{"formula": "BaSiO3", "sg": "R-3m", "xc": "r2SCAN shifted to the HSE06 gap", "refractive index at long wavelengths": 1.87, "electronic permittivity": 3.51, "refractive index at 589 nm": 1.89, "birefringence at long wavelengths": 0.017, "birefringence at 589 nm": 0.019, "Abbe number": 66, "measured": "BaSiO3 (P212121): refractive index 1.67"}